DFT results

DFT (PBEsol) run on MnGaB (Cmmm) finished: Debye temperature from elastic constants = 603.2 K
DFT (PBEsol) run on W4Mo2C3 (Cm) finished: Debye temperature from elastic constants = 496.8 K
DFT (r2SCAN) run on Cu3Nb2O8 (P-1) (remark: not the ground state) finished: Debye temperature from elastic constants = 454.9 K
rigid-ion Morse (force field) run on SrCa3Al4O10 (P1) finished: Debye temperature from elastic constants = 580.7 K